bare W(110) surface, reaction SiMe2(NMe2)2 → C6H17N2Si* + H* (by C-H scission; SiMe2(NMe2)2 = bis(dimethylamino)dimethylsilane), 1.13 nm² supercell, gas pressure 10 Pa; transition-state theory on rev-vdW-DF2//r2SCAN+rVV10 (remark: this method missed its lab check on sticking probabilities; with estimated vibrations); Arrhenius activation energy of the reaction from the adsorbed state (250 °C) 0.12 eV; log10 of the rate constant of the reaction from the adsorbed state in s⁻¹ (250 °C) 11.3; log10 of the reverse rate constant in s⁻¹ (250 °C) 6.1; log10 of the reaction probability per collision (250 °C) 0.0